DFT results

With r2SCAN+rVV10, we obtain for polar Pca2₁ HfO2 containing Sr on 6.25% of cation sites together with compensating O-site vacancies on 3.12% of O sites (clamped to the polar phase's (001) plane at 0% biaxial strain, in its own lowest orientation, one quasi-random Hf30Sr2O62 cell) an ECN(Sr) of 6.1, an average bond length of Sr of 2.446 Å, an ECN(Hf) of 6.5, an average bond length of Hf of 2.124 Å, an ECN(O) of 3.3 and an average bond length of O of 2.127 Å.
With r2SCAN+rVV10, we obtain for Ruddlesden-Popper Sr4Ti3O10 in which potassium occupies 2 of the Sr sites and tantalum occupies 2 of the Ti sites in each 2-formula-unit cell (lowest arrangement found, stress-free, space group C2) (remark: not checked against measurements; the Ruddlesden-Popper cell can't hold tilts that may lower it) an effective co-ordination number of strontium of 10.3, a largest Sr displacement magnitude u_max from ideal positions of 0.11 Å, an average Ti bond length of 1.946 Å, a shortest Ti bond length of 1.784 Å, an effective co-ordination number of titanium of 5.7 and a largest Ti displacement magnitude u_max from ideal positions of 0.22 Å.
Calculations on Sr-doped m-Hf0.25Zr0.75O2 (P21/c), 6.25 cat% Sr, with 3.12% compensating O vacancies (stress-free, one quasi-random Zr23Hf7Sr2O62 cell) with r2SCAN+rVV10 yield an ECN(Sr) of 5.7, an average bond length of Sr of 2.415 Å, an ECN(Zr) of 6.5, an average bond length of Zr of 2.135 Å, an ECN(Hf) of 6.7 and an average bond length of Hf of 2.129 Å.
With r2SCAN+rVV10, we obtain for polar orthorhombic (Pca2_1) HfO2, Sr on 3.12% of cation sites, compensating O vacancies on 1.56% of O sites, uncompensated O vacancies on 1.56% of O sites (stress-free, one quasi-random Hf31SrO62 cell) an ECN(Sr) of 6.2, an average bond length of Sr of 2.433 Å, an ECN(Hf) of 6.6, an average bond length of Hf of 2.127 Å, an ECN(O) of 3.4 and an average bond length of O of 2.128 Å.